Computed values

Task: estimate the transition-state theory on HSE06-D3(BJ)//r2SCAN+rVV10 result for SiCl4 adsorbed on a-HfO2 (6.7 OH/nm²) (1.19 nm² cell, gas at 10 Pa) (remark: not checked against measurements; one patch of a glass that a learned potential made).
Answer: log10 of the equilibrium site occupancy (fraction of sites) by the intact molecule at 250 °C, neglecting reactions -0.1

Task: estimate the transition-state theory on rev-vdW-DF2//r2SCAN+rVV10 result for HfCl4 adsorbed on a full inhibitor layer of butanethiol (bound by BuSH → C4H9S* + ½ H2; 5.7 per nm²) on 0.25 ML O(hcp)/Ru(0001) in the (2×2) phase (1.76 nm² cell, gas at 10 Pa) (remark: not checked against measurements; with estimated vibrations).
Answer: log10 of the equilibrium site occupancy (fraction of sites) by the intact molecule at 250 °C, neglecting reactions -10.7

Q: What does transition-state theory on optB88-vdW//r2SCAN+rVV10 give for MoOCl4 adsorbed on alpha-cristobalite SiO2(101) with 4.9 surface OCH3 sites/nm² (1.63 nm² cell, gas at 10 Pa) (remark: not checked against measurements)?
A: The log10 of the equilibrium site occupancy (fraction of sites) by the intact molecule at 250 °C, neglecting reactions is -6.8.

Task: estimate the transition-state theory on r2SCAN+rVV10 result for tricarbonyl(trimethylenemethane)ruthenium adsorbed on a full inhibitor layer of aniline (bound by aniline → C6H6N* + H*; 2.7 per nm²) on bare amorphous Al2O3 substrate (1.11 nm² cell, gas at 10 Pa) (remark: not checked against measurements; one patch of a glass that a learned potential made; with estimated vibrations).
Answer: log10 of the equilibrium site occupancy (fraction of sites) by the intact molecule at 250 °C, neglecting reactions -5.0

Q: What does transition-state theory on r2SCAN+rVV10 give for Mo(CO)6 adsorbed on a full inhibitor layer of pyridine (bound by pyridine → C5H4N* + ½ H2; 4.5 per nm²) on bare TiN(100) (1.78 nm² cell, gas at 10 Pa) (remark: not checked against measurements; its electronic state is in doubt; with estimated vibrations)?
A: The log10 of the equilibrium site occupancy (fraction of sites) by the intact molecule at 250 °C, neglecting reactions is -9.0.

Q: What does transition-state theory on r2SCAN+rVV10 give for tetrakis(ethylmethylamido)hafnium adsorbed on hydroxyl-covered wurtzite ZnO(0001) (bridging OH coverage 5.6 nm⁻²) (1.08 nm² cell, gas at 10 Pa) (remark: not checked against measurements; includes a rearrangement of the surface; the polar slab has an unscreened field)?
A: The log10 of the equilibrium site occupancy (fraction of sites) by the intact molecule at 250 °C, neglecting reactions is 0.0.

Task: estimate the transition-state theory on rev-vdW-DF2//r2SCAN+rVV10 result for HfCl4 adsorbed on a full inhibitor layer of pyridine (bound by pyridine → C5H4N* + ½ H2; 4.7 per nm²), less one molecule per cell, on Cu (111), bare (1.48 nm² cell, gas at 10 Pa) (remark: not checked against measurements; it binds more strongly between the inhibitors; rates may be too high at low temperature; with estimated vibrations).
Answer: log10 of the equilibrium site occupancy (fraction of sites) by the intact molecule at 250 °C, neglecting reactions -7.5

Q: What does transition-state theory on r2SCAN+rVV10 give for bis(acetylacetonato)dioxomolybdenum adsorbed on hydroxylated m-ZrO2(-111) slab carrying 4.5 bridging OH per nm² (1.33 nm² cell, gas at 10 Pa) (remark: not checked against measurements; includes a rearrangement of the surface)?
A: The log10 of the equilibrium site occupancy (fraction of sites) by the intact molecule at 250 °C, neglecting reactions is 0.0.

Q: What does transition-state theory on rev-vdW-DF2//r2SCAN+rVV10 give for Mo(CO)6 adsorbed on a full inhibitor layer of 1-octanethiol (bound by OctSH → C8H17S* + ½ H2; 6.1 per nm²) on W (110), bare (1.48 nm² cell, gas at 10 Pa) (remark: not checked against measurements; with estimated vibrations)?
A: The log10 of the equilibrium site occupancy (fraction of sites) by the intact molecule at 250 °C, neglecting reactions is -10.9.

Q: What does transition-state theory on rev-vdW-DF2//r2SCAN+rVV10 give for bis(cyclopentadienyl)ruthenium adsorbed on non-crystalline RuO2 skin on Ru(0001) carrying 3.8 OH groups per nm² (native oxide of ruthenium, modelled) (1.57 nm² cell, gas at 10 Pa) (remark: not checked against measurements; its electronic state is in doubt; one patch of a glass that a learned potential made)?
A: The log10 of the equilibrium site occupancy (fraction of sites) by the intact molecule at 250 °C, neglecting reactions is -5.0.

Q: What does transition-state theory on optB88-vdW//r2SCAN+rVV10 give for MoO2Cl2 adsorbed on a full inhibitor layer of benzenethiol (bound by PhSH → C6H5S* + ½ H2; 2.0 per nm²) on Mo (110), bare (1.54 nm² cell, gas at 10 Pa) (remark: not checked against measurements; the inhibitors move aside, over an unknown barrier; with estimated vibrations)?
A: The log10 of the equilibrium site occupancy (fraction of sites) by the intact molecule at 400 °C, neglecting reactions is -0.1.

Task: estimate the transition-state theory on optB88-vdW//r2SCAN+rVV10 result for tetrakis(dimethylamido)hafnium adsorbed on a full inhibitor layer of (dimethylamino)trimethylsilane (bound by SiMe3(NMe2) → SiC5H14N* + H*; 2.7 per nm²), less one molecule per cell, on clean CoSi2(111) terminated by a Si-Co-Si trilayer (1.10 nm² cell, gas at 10 Pa) (remark: not checked against measurements; with estimated vibrations).
Answer: log10 of the equilibrium site occupancy (fraction of sites) by the intact molecule at 250 °C, neglecting reactions -1.4

Q: What does transition-state theory on optB88-vdW//r2SCAN+rVV10 give for tricarbonyl(trimethylenemethane)ruthenium adsorbed on H/Si(110) (1 H on each first-layer Si) (1.25 nm² cell, gas at 10 Pa) (remark: not checked against measurements)?
A: The log10 of the equilibrium site occupancy (fraction of sites) by the intact molecule at 250 °C, neglecting reactions is -8.8.

Q: What does transition-state theory on HSE06-D3(BJ)//r2SCAN+rVV10 give for Mo(C6H6)2 adsorbed on a-TiO2 (4.1 OH/nm²) (1.46 nm² cell, gas at 10 Pa) (remark: not checked against measurements; a structure isn't fully relaxed; an electron probably moves on adsorption; one patch of a glass that a learned potential made; the adsorbed molecule is an ion)?
A: The log10 of the equilibrium site occupancy (fraction of sites) by the intact molecule at 250 °C, neglecting reactions is -1.5.

Q: What does transition-state theory on rev-vdW-DF2//r2SCAN+rVV10 give for H2 adsorbed on β-Si3N4(0001) with 6.0 OH and 6.0 NH per nm², carrying the product of O-H* + RuCpEt(CO)2 → O-Ru(C5H5)(CO)2* + C2H6 (1.50 nm² cell, gas at 10 Pa) (remark: not checked against measurements; the slab has a lower form)?
A: The log10 of the equilibrium site occupancy (fraction of sites) by the intact molecule at 250 °C, neglecting reactions is -7.8.

Q: What does transition-state theory on optB88-vdW//r2SCAN+rVV10 give for tetrakis(ethylmethylamido)hafnium adsorbed on Co (0001), bare (1.47 nm² cell, gas at 10 Pa) (remark: not checked against measurements)?
A: The log10 of the equilibrium site occupancy (fraction of sites) by the intact molecule at 250 °C, neglecting reactions is 0.0.

Q: What does transition-state theory on r2SCAN+rVV10 give for H2O adsorbed on a full inhibitor layer of acetic acid (bound by AcOH → C2H3O2* + H*; 3.2 per nm²) on clean C54-TiSi2(001) (1.57 nm² cell, gas at 10 Pa) (remark: this method missed its lab check on layers' densities and losses; includes a rearrangement of the surface; the slab has a lower form)?
A: The log10 of the equilibrium site occupancy (fraction of sites) by the intact molecule at 250 °C, neglecting reactions is -4.4.

Task: estimate the transition-state theory on rev-vdW-DF2//r2SCAN+rVV10 result for MoCl5 adsorbed on a full inhibitor layer of pyridine (bound by pyridine → C5H4N* + ½ H2; 4.2 per nm²) on Pt (111), bare (1.67 nm² cell, gas at 10 Pa) (remark: not checked against measurements; each molecule is taken to wait as the bound ion; the adsorbed precursor is ionized, so this holds only at about one per cell; with estimated vibrations).
Answer: log10 of the equilibrium site occupancy (fraction of sites) by the intact molecule at 400 °C, neglecting reactions -0.3

Task: estimate the transition-state theory on rev-vdW-DF2//r2SCAN+rVV10 result for MoCl5 adsorbed on OH/H-terminated Si0.5Ge0.5(100) (Si-OH and Ge-H on every dimer, alternating from side to side along the row) (1.22 nm² cell, gas at 10 Pa) (remark: not checked against measurements; one random arrangement of the alloy).
Answer: log10 of the equilibrium site occupancy (fraction of sites) by the intact molecule at 250 °C, neglecting reactions -0.4

Q: What does transition-state theory on rev-vdW-DF2//r2SCAN+rVV10 give for bis(ethylbenzene)molybdenum adsorbed on amorphous InGaZnO4 with 6.9 OH per nm² (1.16 nm² cell, gas at 10 Pa) (remark: not checked against measurements; an electron probably moves on adsorption; one patch of a glass that a learned potential made; the slab has a lower form)?
A: The log10 of the equilibrium site occupancy (fraction of sites) by the intact molecule at 250 °C, neglecting reactions is -3.3.